Q: What does GGA-PBE give for a (110)-oriented surface of Fe2 Ni1 Pt1 (Pmmm, no. 47) (4.3 Å film)?
A: The average nearest-neighbor distance is 2.475 Å, the vertical distance between the film's topmost and bottommost nuclei is 2.276 Å and the minimum distance between any two atoms is 2.441 Å.

Task: estimate the optB86b-vdW result for a (100)-oriented surface of Co2 Si2 Zr1 (I4/mmm, no. 139) (5.6 Å film).
Answer: near-Fermi-level density of states (DOS, window half-width ≈ 0.2 eV) 1.058 states/eV per atom

Q: What does PET-OMAD-S (machine-learned potential) give for a zinc dopant on an aluminum site in Al1 Cu1 O6 Sn2 (R3, no. 146) (1 in 4)?
A: The ΔE_sub is 3.50 eV.

Q: What does HSEsol give for a nitrogen dopant on a carbon site (site 6 of 6) in C6 Si5 Sn1 (P3m1, no. 156) (1 in 24)?
A: The calculated largest gap near EF is 1.436 eV and the calculated energy gap between occupied and unoccupied states is 0.000 eV.

Q: What does GGA-PBE give for a (112̄0)-oriented surface of Co1 Pd1 (P6̄m2, no. 187) (5.3 Å film) (remark: doubtful: it includes the strain energy of another functional's geometry)?
A: The surface energy σ is 1.91 J m⁻².

Q: What does PBE0@PBE give for a (112̄0)-oriented surface of CuPt-ordered In₀.₅Al₀.₅P (R3m, no. 160) (6.0 Å film)?
A: The valence band maximum below the vacuum level is 6.24 eV.

Task: estimate the MACE-MPA-0 (machine-learned potential) result for CdCrTe2 (R3m).
Answer: ΔHf -0.17 eV/atom

Task: estimate the r2SCAN+D3(BJ) result for Ge2P2Te (P-3m1).
Answer: calculated energy band gap 0.00 eV

Q: What does rVV10 give for a 2D form of yttrium(III) chloride (C2/m, no. 12) (2 layers)?
A: The valence band maximum below the vacuum level is 8.33 eV.

Task: estimate the PBE0@PBE result for C1 Ca2 O6 Si1 (R32, no. 155).
Answer: calculated energy band gap 6.37 eV

Task: estimate the rev-vdW-DF2 result for the (010) surface of Zr2SiGe (P21/m) (7.7 Å film) (remark: doubtful: it includes the strain energy of another functional's geometry).
Answer: surface energy σ 1.89 J m⁻²

Q: What does GGA-PBE give for a (112̄0)-oriented surface of 2H-zinc sulphide (5.8 Å film)?
A: The average nearest-neighbor distance is 2.294 Å, the vertical distance between the film's topmost and bottommost nuclei is 4.069 Å and the minimum distance between any two atoms is 2.264 Å.

Q: What does GGA-PBE give for Ti3CoPt2GeSi2 (Amm2)?
A: The ΔHf is -0.81 eV/atom.

Task: estimate the r2SCAN+D3(BJ) result for HfZr2S4Se2 (Cm).
Answer: V/N 23.6 Å^3/atom

Task: estimate the r²SCAN result for a 2D form of Hf1 S1 Se1.
Answer: valence band maximum below the vacuum level 6.29 eV

Q: What does TPSS give for a zinc dopant on a boron site in Al3 As2 B1 P2 (P3m1, no. 156) (1 in 4) (remark: doubtful: it includes the strain energy of another functional's geometry)?
A: The ΔE_sub is -0.78 eV.

Q: What does GGA-PBEsol give for a (001) film of Zr2N2O (about 8 Å thick (on the ordered crystal's own axes))?
A: The EA is 3.74 eV.

Q: What does GGA-PBE give for a (101̄0)-oriented surface of N3 Nb2 Si1 (P3̄m1, no. 164) (9.9 Å film)?
A: The surface energy σ is 1.03 J m⁻².

Q: What does GGA-PBEsol give for a neutral nitrogen vacancy (next to 6 W) in N3 V1 W2 (P6̄m2, no. 187) (24-atom cell)?
A: The near-Fermi-level density of states (DOS, window half-width ≈ 0.4 eV) is 0.376 states/eV per atom.

Task: estimate the GGA-PBE result for the (010) surface of PtPdSi2 (Pmc21) (6.1 Å film).
Answer: near-Fermi-level density of states (DOS, window half-width ≈ 0.2 eV) 0.500 states/eV per atom

Task: estimate the HSEsol result for a (001)-oriented slab of Li1 O2 Ti1 (about 8 Å thick).
Answer: calculated energy band gap 0.00 eV

Task: estimate the GGA-PBEsol result for a (010)-oriented surface of Co1 Fe5 Ni2 (Cmm2, no. 35) (3.8 Å film) (remark: doubtful).
Answer: degree of spin polarisation around EF -59.23 %

Q: What does PW91 give for a (100)-oriented surface of ordered W₀.₅Mo₀.₅O₂ (Cmmm, no. 65) (7.0 Å film)?
A: The E_vac − EF is 5.55 eV.

Task: estimate the MACE-MPA-0 (machine-learned potential) result for Sn2ZrTiS8 (P2/m) (remark: doubtful: it includes the strain energy of another functional's geometry).
Answer: ΔHf -0.82 eV/atom

Q: What does rev-vdW-DF2 give for the neutral oxygen interstitial in Ge1 Sb2 Se4 (R3m, no. 160) (28-atom cell)?
A: The maximum host-atom displacement Δr_max is 0.524 Å.

Q: What does GGA-PBEsol give for the neutral magnesium self-interstitial in magnesium tantalate (Pmn2₁, no. 31) (36-atom cell)?
A: The maximum host-atom displacement Δr_max is 0.244 Å.

Experiment gives Ge (Fd-3m) a = 5.65 Å (experimental reference value).
Q: What does r²SCAN give for germanium?
A: The unit cell dimension a is 5.676 Å.

Task: estimate the PW91 result for a cobalt dopant on a nickel site (next to 6 Ni and 6 Ru) in Fe1 Ni4 Ru3 (R3̄m, no. 166) (25% Co).
Answer: near-Fermi-level density of states (DOS, window half-width ≈ 0.4 eV) 1.321 states/eV per atom, degree of spin polarisation around EF -15.96 %, total spin magnetic moment of the cell 6.044 μB and largest single-site spin moment (m_max) 2.797 μB

Task: estimate the MACE-MPA-0+D3(BJ) (machine-learned potential) result for Hg substituting for Al in In2GaAlO6 (P-6m2) (1 in 4).
Answer: ΔE_sub 7.64 eV

Q: What does DFT-LDA give for a sheet of HfSnS3Se (Cm) (1 layer)?
A: The near-Fermi-level density of states (DOS, window half-width ≈ 0.2 eV) is 0.142 states/eV per atom.

Task: estimate the DFT-LDA result for the (100) surface of GeSi2N4 (P21/m) (13.5 Å film).
Answer: EA 6.37 eV

Task: estimate the GGA-PBEsol result for a silver dopant on a copper site in Co1 Cu1 Pt1 (P3m1, no. 156) (11.1% Ag).
Answer: unit cell dimension a 2.649 Å, c 6.305 Å, ⟨d⟩ from the doped site to its 12 NNs 2.671 Å and atomic volume change ΔΩ/Ω0 1.377 %